Simulation summary

Q: What does BEEF-vdW give for LaScNi₄ (P6/mmm)?
A: The DOS near EF (about ±0.4 eV) is 0.912 states/eV per atom, the spin polarisation of the electronic states near the Fermi level is -2.17 % and the largest on-site spin moment is 0.058 μ_B.

Q: What does DFT (PBEsol) give for CdPbHg₂Zn₂S₆ (P1)?
A: The conduction-band effective mass is 0.57 m_0.

Q: What does DFT (PBEsol) give for CoCuSn₂ (P-6m2)?
A: The bulk modulus K is 115 GPa.

Task: estimate the DFT (PBEsol) result for HfTaSi₂C₄ (P3m1).
Answer: DOS near EF (about ±0.4 eV) 0.255 states/eV per atom

Task: estimate the hybrid DFT (HSE06) result for Sc substituting for Nb (site 2 of 2) in Nb2C (Pnma) (1 in 16).
Answer: DOS near EF (about ±0.4 eV) 0.352 states/eV per atom

Q: What does DFT (PBEsol) give for ScBi₂AlO₆ (P2₁/c)?
A: The bulk modulus K is 177 GPa.

Q: What does hybrid DFT (HSE06) give for Br substituting for Cl in Ba3Tb2O5Cl2 (I4/mmm) (1 in 4) (remark: doubtful)?
A: The theoretical max. energy gap near EF is 3.740 eV.

Task: estimate the DFT (PBEsol) result for the (100) surface of RhSbO4 (I41md) (9.8 Å film).
Answer: vacuum work function 6.0 eV

Q: What does rVV10 give for a two-dimensional structure of PbMn₂Br₆ (C2/m) (number of layers: 1) (remark: doubtful)?
A: The harmonic mean of the directional hole effective masses is 0.861 m_0.

Q: What does r2SCAN+rVV10 give for the (10-10) Sc₄CoPd₂Zn surface (R-3m) (5.3 Å thick layer)?
A: The vacuum work function is 3.5 eV.

Q: What does r2SCAN+SOC give for CaMg₄Sn₃ (P4/mmm)?
A: The formation energy per atom is -0.3 eV/atom.

Task: estimate the PET-OMat-S (machine-learned potential) result for NbVB (I4/mmm).
Answer: lowest ω_opt(Γ) (< 0 if imaginary) 173.1 cm⁻¹